{"formula": "CrNi14Ga", "sg": "P4/mmm", "case": "(101) surface", "xc": "r2SCAN", "adsorption energy of H by r2SCAN [eV]": -0.74, "adsorption energy of Cl by r2SCAN [eV]": -1.82, "adsorption energy of H less that of Cl by r2SCAN [eV]": 1.09}
{"formula": "Co₂GeLaN", "sg": "Cmcm, #63", "case": "(112)-oriented surface", "xc": "r2SCAN", "adsorption energy of H by r2SCAN [eV]": -0.95, "adsorption energy of O by r2SCAN [eV]": -0.98, "adsorption energy of H less that of O by r2SCAN [eV]": 0.03}
{"formula": "BaMn₂O₃", "sg": "Immm, #71", "case": "(010)-oriented surface", "xc": "r2SCAN", "adsorption energy of H by r2SCAN [eV]": 0.553, "adsorption energy of CO by r2SCAN [eV]": -0.35, "adsorption energy of H less that of CO by r2SCAN [eV]": 0.91}
{"formula": "GeLuTi", "sg": "P4/nmm, #129", "case": "(001)-oriented surface", "xc": "r2SCAN", "adsorption energy of H by r2SCAN [eV]": -0.38, "adsorption energy of S by r2SCAN [eV]": -2.66, "adsorption energy of H less that of S by r2SCAN [eV]": 2.28}
{"formula": "Cu5Al", "sg": "P-62m", "case": "(0001) surface", "xc": "r2SCAN", "adsorption energy of H by r2SCAN [eV]": -0.39, "adsorption energy of S by r2SCAN [eV]": -1.47, "adsorption energy of H less that of S by r2SCAN [eV]": 1.08}
{"formula": "MnNiSi", "sg": "Pnma, #62", "case": "(210)-oriented surface", "xc": "r2SCAN", "adsorption energy of H by r2SCAN [eV]": -0.70, "adsorption energy of CH3 by r2SCAN [eV]": 0.73, "adsorption energy of H less that of CH3 by r2SCAN [eV]": -1.43}
{"formula": "AlCoGe", "sg": "P2₁/m, #11", "case": "(100)-oriented surface", "xc": "r2SCAN", "adsorption energy of H by r2SCAN [eV]": -0.273, "adsorption energy of CO by r2SCAN [eV]": -1.14, "adsorption energy of H less that of CO by r2SCAN [eV]": 0.87}
{"formula": "Ti4NbN4", "sg": "I4/m", "case": "(001) surface", "xc": "r2SCAN", "adsorption energy of H by r2SCAN [eV]": -0.56, "adsorption energy of N by r2SCAN [eV]": -3.09, "adsorption energy of H less that of N by r2SCAN [eV]": 2.527}
{"formula": "LiSc₄Se₅", "sg": "I4/m, #87", "xc": "r2SCAN", "adsorption energy of H by r2SCAN [eV]": -0.035, "adsorption energy of CO by r2SCAN [eV]": -0.81, "adsorption energy of H less that of CO by r2SCAN [eV]": 0.77}
{"formula": "BaIn₆", "sg": "P4/nbm, #125", "xc": "r2SCAN", "remark": "+0.09 eV and +0.23 eV on other faces", "adsorption energy of H by r2SCAN [eV]": -0.13}
{"formula": "AlB2-type HfB2", "sg": "P6/mmm", "case": "(10-11) surface", "xc": "r2SCAN", "adsorption energy of H by r2SCAN [eV]": -1.00, "adsorption energy of Cl by r2SCAN [eV]": -1.98, "adsorption energy of H less that of Cl by r2SCAN [eV]": 0.98}
{"formula": "ilmenite-type nickel titanium oxide", "case": "(10-14)-oriented surface", "xc": "r2SCAN", "adsorption energy of H by r2SCAN [eV]": -0.076}
{"formula": "L21 MgNi₂Sn", "case": "(110)-oriented surface", "xc": "r2SCAN", "adsorption energy of H by r2SCAN [eV]": -0.68, "adsorption energy of S by r2SCAN [eV]": -2.18, "adsorption energy of H less that of S by r2SCAN [eV]": 1.50}
{"formula": "NaV6Se8", "sg": "R-3", "case": "(10-11) surface", "xc": "r2SCAN", "adsorption energy of H by r2SCAN [eV]": 0.21}
{"formula": "cubic antiperovskite CMgNi₃", "case": "(100)-oriented surface", "xc": "r2SCAN", "adsorption energy of H by r2SCAN [eV]": -0.69}
{"formula": "Ba₂Ir₃O₈", "sg": "C2/m, #12", "case": "(100)-oriented surface", "xc": "r2SCAN", "adsorption energy of H by r2SCAN [eV]": -0.38, "adsorption energy of CH3 by r2SCAN [eV]": 1.12, "adsorption energy of H less that of CH3 by r2SCAN [eV]": -1.50}
{"formula": "La₃Te₄", "sg": "I-43d, #220", "case": "(211)-oriented surface", "xc": "r2SCAN", "adsorption energy of H by r2SCAN [eV]": -0.60}
{"formula": "AuBeTa", "sg": "Cmcm, #63", "case": "(010)-oriented surface", "xc": "r2SCAN", "adsorption energy of H by r2SCAN [eV]": -0.38}
{"formula": "Pd2Ag2Zn", "sg": "I4/mmm", "case": "(001) surface", "xc": "r2SCAN", "adsorption energy of H by r2SCAN [eV]": 0.18, "adsorption energy of S by r2SCAN [eV]": -0.796, "adsorption energy of H less that of S by r2SCAN [eV]": 0.98}
{"formula": "Au₂Mn", "sg": "I4/mmm, #139", "case": "(110)-oriented surface", "xc": "r2SCAN", "adsorption energy of H by r2SCAN [eV]": 0.11, "adsorption energy of CO by r2SCAN [eV]": -0.63, "adsorption energy of H less that of CO by r2SCAN [eV]": 0.74}
{"formula": "CoIr2Te6", "sg": "C2/m", "case": "(001) surface, slab: large", "xc": "r2SCAN", "adsorption energy of H by r2SCAN [eV]": 0.29, "adsorption energy of CH3 by r2SCAN [eV]": 0.78, "adsorption energy of H less that of CH3 by r2SCAN [eV]": -0.48}
{"formula": "dilithium cuprate", "sg": "C2/m, #12", "case": "(20-1)-oriented surface", "xc": "r2SCAN", "adsorption energy of H by r2SCAN [eV]": 0.38, "adsorption energy of S by r2SCAN [eV]": 1.06, "adsorption energy of H less that of S by r2SCAN [eV]": -0.67}
{"formula": "Cu₁₂Dy₂Ga₅", "sg": "R-3m, #166", "case": "(0001)-oriented surface, slab: large", "xc": "r2SCAN", "adsorption energy of H by r2SCAN [eV]": -0.789}
{"formula": "InTe₃Y₄", "sg": "Cmmm, #65", "xc": "r2SCAN", "adsorption energy of H by r2SCAN [eV]": -0.31}